[DFT (r2SCAN)] interstitial H near the interface of Al2O3 on cation-terminated In0.5Ga0.5As(001), 0.6 Å into the amorphous Al2O3 from interface 1, the upper cation-terminated (001) face of In0.5Ga0.5As against Al2O3, bonded to 1 O at charge +1, bonded to 1 O at charge -1 (remark: one site in one model; one charge is only metastable; includes a wider rearrangement of the stack; the H stays a proton, with its electrons on the stack's own atoms; not converged with the cell's size; the same calculation in HSE06 missed its lab check): 0/-1 CTL relative to the In0.5Ga0.5As VBM = 0.48 eV